Calculated properties

1. dhcp FeH [P63/mmc], (11-20) facet, 5.2 Å thick film: r²SCAN distance between the top and bottom atomic planes of the slab 4.018 angstrom, shortest interatomic distance d_min 1.757 angstrom
2. HCoO2 [R-3m], (11-20) surface, 11.4 Å film: r²SCAN distance between the top and bottom atomic planes of the slab 10.04 angstrom, shortest interatomic distance d_min 1.176 angstrom
3. KAg2SbSe4 [I-42m], (100) surface, 10.5 Å film: HSE distance between the top and bottom atomic planes of the slab 10.23 angstrom, shortest interatomic distance d_min 2.478 angstrom
4. EuHBr [P4/nmm], (100) facet, 4.1 Å thick film: GGA-PBEsol distance between the top and bottom atomic planes of the slab 3.558 angstrom, shortest interatomic distance d_min 2.330 angstrom